Calculated properties

hexagonal close-packed Ag, biaxial ε∥ = -1.5%, (0001) plane / EAM (force field) / minimum optical phonon frequency ω_min at the Γ point (imaginary modes negative): 75.10 cm-1
In2GaAs3 [I-4m2], on the lattice of In2GaSb3 / PET-OMat-S (machine-learned potential) / minimum optical phonon frequency ω_min at the Γ point (imaginary modes negative): 53.32 cm-1
ordered Sc₀.₇₅Ga₀.₂₅N [Pm, monoclinic] / PET-MAD-S 1.6 (machine-learned potential) / minimum optical phonon frequency ω_min at the Γ point (imaginary modes negative): 95.62 cm-1
LiNbO₃ [R3m, rhombohedral] / PET-MAD-S 1.6 (machine-learned potential) / minimum optical phonon frequency ω_min at the Γ point (imaginary modes negative): 154.7 cm-1
Li2CuBi [Fm-3m] / PET-MAD-S 1.6 (machine-learned potential) / minimum optical phonon frequency ω_min at the Γ point (imaginary modes negative): -36.22 cm-1
Mn₂SiO₄ [Fd3̄m, cubic] / rigid-ion Morse (force field) (remark: not the ground state) / minimum optical phonon frequency ω_min at the Γ point (imaginary modes negative): 138.2 cm-1
NbMo [Cmmm, orthorhombic], biaxial ε∥ = -3%, (001) plane / DFT-LDA (remark: doubtful: differences from other cells or methods may come from unequal k-meshes, smearings or other settings) / minimum optical phonon frequency ω_min at the Γ point (imaginary modes negative): 177.7 cm-1
Cd₄S₂SeTe [Cm, monoclinic] / SevenNet-0 (machine-learned potential) / minimum optical phonon frequency ω_min at the Γ point (imaginary modes negative): 34.89 cm-1
A15 V₃As / DFT (PBEsol) / minimum optical phonon frequency ω_min at the Γ point (imaginary modes negative): 152.1 cm-1
cubic KNbO₃ / LAK / minimum optical phonon frequency ω_min at the Γ point (imaginary modes negative): -280.5 cm-1
α-PbO / PBE+D3(BJ) / minimum optical phonon frequency ω_min at the Γ point (imaginary modes negative): 81.13 cm-1
BaAl₂HfO₆ [Imm2, orthorhombic] / MACE-MPA-0 (machine-learned potential) / minimum optical phonon frequency ω_min at the Γ point (imaginary modes negative): -178.9 cm-1